Simulation summary

Calculations on V_O + S near the interface of a-HfO2 on a-InGaZnO4 (at a depth of 0.0 Å in amorphous HfO2 from interface 1) with HISS (remark: one site in one model; a metastable level in HSE06; includes a wider rearrangement of the stack; the same calculation in HSE06 missed its lab check) yield an E(+3/+2) − EV, with EV of amorphous InGaZnO4 of 1.91 eV.
Calculations on interstitial In near the interface in model 2 of a-SiO2 on a-InGaZnO4 (on the a-SiO2 side, 0.6 Å from interface 1, bonds to O: 6 at charge +3, 6 at charge +1) with HSE06 hybrid DFT (remark: one site in one model; a metastable level; this method missed its lab check) yield an E(+2/+1) − EV, with EV of amorphous InGaZnO4 of 1.73 eV, a depth of the (+2/+1) defect level below the conduction band edge of amorphous InGaZnO4 of 0.89 eV, an E(+2/+1) − EV, with EV of amorphous SiO2 of 3.17 eV and a depth of the (+2/+1) defect level below the conduction band edge of amorphous SiO2 of 4.30 eV.